{"formula": "CsIn2Pb2Rb", "sg": "P4mm, #99", "xc": "HSE", "theoretical band gap [eV]": 0.00}
{"formula": "V2PdN", "sg": "R3m", "xc": "r²SCAN", "theoretical band gap [eV]": 0.00}